{"compound": "calcium vanadium nitride Ca2VN3", "space_group": "C2/c, no. 15", "system": "+1.5% biaxial strain in the (001) plane", "method": "PBE", "computed band gap [eV]": 1.74}
{"compound": "lanthanum lutetium aluminum oxide LaLuAl2O6", "space_group": "I-42m, no. 121", "method": "PBE", "computed band gap [eV]": 3.97}
{"compound": "palladium platinum silicide PdPt3Si4", "space_group": "Amm2, no. 38", "system": "+2% uniaxial strain along [010], other dimensions held", "method": "PBE", "computed band gap [eV]": 0.00}
{"compound": "Ru2ClBr5", "space_group": "Amm2, no. 38", "method": "HSE06", "computed band gap [eV]": 0.00}
{"compound": "zirconium disulphide (ZrS2)", "space_group": "P-3m1, no. 164", "method": "HSEsol", "computed band gap [eV]": 1.35, "measured": "band gap 1.68 eV (n-type)"}
{"compound": "GeSi4C5", "space_group": "I-4m2", "system": "on the lattice of PbSi4C5", "method": "r²SCAN0", "computed band gap [eV]": 3.14}
{"compound": "TaSbO5", "space_group": "Amm2, no. 38", "system": "-1.6% uniaxial strain along [010]", "method": "PBEsol", "computed band gap [eV]": 1.30}
{"compound": "ScB3N4", "space_group": "Imm2, no. 44", "method": "LDA", "computed band gap [eV]": 0.00}